DFT results

Q: What does GGA-PBE give for a 2D form of CrBr2Cl (remark: doubtful: it includes the strain energy of another functional's geometry)?
A: The mixing energy relative to isostructural CrCl3 and CrBr3 sheets is 2.419 meV per atom.